Calculated properties

crystal & case & method & remark & result \\
\hline
subsurface interstitial O under the Si-terminated MnP-type RhSi(011) surface & axes b < a < c, 1.3 O atoms/nm², most stable site 2.15 to 4.3 Å deep & RPBE on rescaled rev-vdW-DF2 geometries & the same calculation in rev-vdW-DF2 missed its lab check on pure metals; a whole plane shifted sideways, so it may depend on the slab's size & absorption energy E$_{abs}$ (O from gaseous H$_2$O minus H$_2$, negative values exothermic) 2.61 eV; ΔE vs. O(ads) 2.19 eV \\
interstitial hydrogen impurity just beneath the (110) face of molybdenum & most stable subsurface site at depths of 2.15 to 4.3 Å, 1.8 H per nm² & RPBE on rescaled rev-vdW-DF2 geometries & the same calculation in rev-vdW-DF2 missed its lab check on pure metals & E$_{abs}$(H) vs. ½ H$_2$(g) (exothermic if < 0) 0.73 eV; ΔE vs. H(ads) 1.30 eV \\